DFT-PBEsol gives In4PAs3 (space group I-42m) a bulk modulus K of 58 GPa.